DFT results

HSE06 gives interstitial argon (Ar_{i}) in anatase (O2Ti) (with the pure elements as reservoirs) (remark: a lower state may be missing; the guest may have taken a host atom's site; not checked against measurements) a formation energy with Fermi level in mid gap of 5.37 eV, a most stable charge with Fermi level in mid gap of 2 e and a formation energy with Fermi level at valence band top (charge +2) of 1.68 eV.

r2SCAN with HSE06 band edges predicts that cadmium replacing zinc (Cd_{Zn}) in wurtzite OZn (with the pure elements as reservoirs) (remark: not checked against measurements) has a formation energy with Fermi level in mid gap of 1.11 eV and a most stable charge with Fermi level in mid gap of 0.00 e.

rev-vdW-DF2 with HSE06 band edges gives interstitial copper (Cu_{i}) in quartz (O2Si) in P3_221, No. 154 (with the pure elements as reservoirs) (remark: a lower state may be missing; not checked against measurements) a formation energy with Fermi level in mid gap of 2.14 eV and a most stable charge with Fermi level in mid gap of 1 e.

HSE06 gives Na on Ge's site in alpha-GeTe in R3m (with the pure elements as reservoirs) (remark: not checked against measurements) a formation energy with Fermi level in mid gap of -1.81 eV, a most stable charge with Fermi level in mid gap of -1 e and a formation energy with Fermi level at valence band top (charge -1) of -1.45 eV.

HSE06 predicts that chromium replacing gallium (Cr_{Ga}) in beta-Ga2O3 (on the 4i site with 6 O neighbours at a mean 2.00 Å, with the pure elements as reservoirs) (remark: a hybrid suits this metal reservoir poorly; not checked against measurements) has a formation energy with Fermi level in mid gap of -1.11 eV, a most stable charge with Fermi level in mid gap of 0.00 e, a formation energy with Fermi level at valence band top (charge +1) of -2.33 eV and a formation energy with Fermi level at valence band top (charge 0) of -1.11 eV.

rev-vdW-DF2 with HSE06 band edges gives carbon replacing silicon (C_{Si}) in alpha-N4Si3 (on the 6c site with 4 N neighbours at a mean 1.74 Å, with the pure elements as reservoirs) (remark: not checked against measurements) a formation energy with Fermi level in mid gap of 5.11 eV and a most stable charge with Fermi level in mid gap of 0.00 e.

HSE06 predicts that lanthanum replacing magnesium (La_{Mg}) in ordered Mg0.125Zn0.875Se in F-43m, No. 216 (an ordered alloy, with the pure elements as reservoirs) (remark: a hybrid suits this metal reservoir poorly; not checked against measurements) has a formation energy with Fermi level in mid gap of -0.41 eV, a most stable charge with Fermi level in mid gap of 1 e and a formation energy with Fermi level at valence band top (charge +1) of -1.66 eV.

rev-vdW-DF2 with HSE06 band edges gives carbon replacing nitrogen (C_{N}) in Al7BN8 in Cm, No. 8 (an ordered alloy, on the 2a site with 1 B + 3 Al neighbours at a mean 1.83 Å, with the pure elements as reservoirs) (remark: not checked against measurements) a formation energy with Fermi level in mid gap of 3.81 eV and a most stable charge with Fermi level in mid gap of -1 e.

HSE06 predicts that interstitial molybdenum (Mo_{i}) in α-OSn (with the pure elements as reservoirs) (remark: an unsure finite-size correction; a lower state may be missing; a hybrid suits this metal reservoir poorly; not checked against measurements) has a formation energy with Fermi level in mid gap of 3.83 eV, a most stable charge with Fermi level in mid gap of 1 e, a formation energy with Fermi level at valence band top (charge +2) of 3.62 eV, a formation energy with Fermi level at valence band top (charge +1) of 3.65 eV and a formation energy with Fermi level at valence band top (charge 0) of 3.95 eV.

HSE06 predicts that Al on W's site in 2H-WSe2 in P63/mmc (with the pure elements as reservoirs) (remark: a hybrid suits this metal reservoir poorly; not checked against measurements) has a formation energy with Fermi level in mid gap of 2.32 eV, a most stable charge with Fermi level in mid gap of -1 e, a formation energy with Fermi level at valence band top (charge 0) of 2.54 eV, a formation energy with Fermi level at valence band top (charge -1) of 3.08 eV and a formation energy with Fermi level at valence band top (charge -2) of 4.13 eV.

HSE06 gives Ta on Ge's site in zinc-blende GeSi in F-43m (with the pure elements as reservoirs) (remark: a hybrid suits this metal reservoir poorly; not checked against measurements) a formation energy with Fermi level in mid gap of 3.43 eV, a most stable charge with Fermi level in mid gap of -1 e, a formation energy with Fermi level at valence band top (charge +1) of 3.37 eV, a formation energy with Fermi level at valence band top (charge 0) of 3.43 eV and a formation energy with Fermi level at valence band top (charge -1) of 3.97 eV.

HSE06 gives interstitial chlorine (Cl_{i}) in zinc blende AsGa (with the pure elements as reservoirs) (remark: a lower state may be missing; not checked against measurements) a formation energy with Fermi level in mid gap of 1.99 eV, a most stable charge with Fermi level in mid gap of 1 e, a formation energy with Fermi level at valence band top (charge +1) of 1.31 eV and a formation energy with Fermi level at valence band top (charge -1) of 3.31 eV.